Simulation summary

Q: What does r2SCAN with HSE06 band edges give for TaIr3 on AlN(000-1) (remark: this method failed its lab check)?
A: The Schottky barrier height for electrons is 2.12 eV and the Schottky barrier height for holes is 3.49 eV.

Task: estimate the HSE06 result for substitutional Si on the Ga site at the Au(001)/GaAs(001) interface (1.56×10¹⁴ per cm²) (remark: a lone dopant may differ; an idealized interface; the same calculation in r2SCAN failed its lab check on Si and Ge).
Answer: electron SBH 0.66 eV and φ$_{B}$,p 0.69 eV